Q: What does DFT (PBE) give for a nanosheet of HfS$_{4}$Se$_{2}$Sn$_{3}$Te$_{2}$?
A: The mean distance to the nearest neighbour is 2.640 Å, the height between the outermost atoms is 3.352 Å, the lattice constant a is 7.549 Å, the lattice constant b is 13.50 Å, the mean distance from Sn to its 6 nearest neighbours is 2.749 Å and the mean distance from Hf to its 6 nearest neighbours is 2.709 Å.

Task: estimate the r2SCAN+SOC result for a neutral Nb vacancy in Nb (Im-3m) (32-atom cell).
Answer: density of states within about 0.4 eV of the Fermi level 1.191 states/eV per atom

Task: estimate the r2SCAN+rVV10 result for In3AlNP3 (Amm2).
Answer: calculated gap between filled and empty levels 0.000 eV

Task: estimate the DFT (PBE) result for a (010)-oriented surface of ordered Si$_{0.5}$Ge$_{0.5}$O$_{2}$ (Cmmm) (12.4 Å thick film).
Answer: electron affinity 5.70 eV

Task: estimate the PBE+D3(BJ) result for ordered GaSe$_{0.25}$S$_{0.75}$ (Cm).
Answer: electron effective mass 0.17 electron masses

Q: What does PW91 give for LaLi$_{4}$Rb (P6/mmm) (remark: doubtful: it includes the strain energy of another functional's geometry)?
A: The formation energy is 0.20 eV per atom.

Q: What does r2SCAN meta-GGA give for a (001)-oriented surface of AuCSr$_{2}$ (Cmcm) (12.5 Å thick film)?
A: The work function is 2.88 eV.

Task: estimate the PBE+D3(BJ) result for a nanosheet of NbSSe$_{3}$W (Cm) (number of layers: 1).
Answer: work function 5.47 eV